crystal	symmetry	functional	result
PdAuIn2	P-3m1, No. 164	r²SCAN, harmonic	minimum optical phonon frequency at q = 0 (r2SCAN, imaginary given as negative) 89 1/cm; highest Γ-point phonon frequency without LO-TO splitting (r2SCAN) 191 1/cm; r2SCAN frequency of the softest cell-doubling mode (imaginary shown as negative) 36 1/cm; largest-magnitude imaginary frequency in the r2SCAN phonon spectrum (shown as negative, 0 if none) 0 1/cm; upper limit of the r2SCAN phonon spectrum 199 1/cm; average phonon frequency ⟨ω⟩ calculated with r2SCAN 107 1/cm
SrHf4N6	Cmcm, No. 63	r²SCAN, harmonic	minimum optical phonon frequency at q = 0 (r2SCAN, imaginary given as negative) 43 1/cm; highest Γ-point phonon frequency without LO-TO splitting (r2SCAN) 861 1/cm; r2SCAN frequency of the softest cell-doubling mode (imaginary shown as negative) 28 1/cm; largest-magnitude imaginary frequency in the r2SCAN phonon spectrum (shown as negative, 0 if none) 0 1/cm; upper limit of the r2SCAN phonon spectrum 861 1/cm; average phonon frequency ⟨ω⟩ calculated with r2SCAN 344 1/cm
Ba3Y2O6	I4/mmm	r²SCAN, harmonic	minimum optical phonon frequency at q = 0 (r2SCAN, imaginary given as negative) 41 1/cm; highest Γ-point phonon frequency without LO-TO splitting (r2SCAN) 572 1/cm; r2SCAN frequency of the softest cell-doubling mode (imaginary shown as negative) -83 1/cm; largest-magnitude imaginary frequency in the r2SCAN phonon spectrum (shown as negative, 0 if none) -83 1/cm; upper limit of the r2SCAN phonon spectrum 662 1/cm
MgZrN2	P3m1	r²SCAN, harmonic	minimum optical phonon frequency at q = 0 (r2SCAN, imaginary given as negative) 152 1/cm; highest Γ-point phonon frequency without LO-TO splitting (r2SCAN) 675 1/cm; r2SCAN frequency of the softest cell-doubling mode (imaginary shown as negative) 55 1/cm; largest-magnitude imaginary frequency in the r2SCAN phonon spectrum (shown as negative, 0 if none) 0 1/cm; upper limit of the r2SCAN phonon spectrum 751 1/cm; average phonon frequency ⟨ω⟩ calculated with r2SCAN 380 1/cm